| Compound | Method | C-H distance in the transition state (breaking bond) [Å] | Magnitude of the transition state's imaginary frequency (rigid slab) [cm-1] | Net Bader charge on the adsorbate in the transition state [e] | Zero-point correction to the forward barrier [eV] |
|---|---|---|---|---|---|
| CH2CH2OH* dissociation to CH2CHOH* + H* at the (0001) surface of ruthenium | rev-vdW-DF2 | 1.41 | 716 | -0.26 | -0.16 |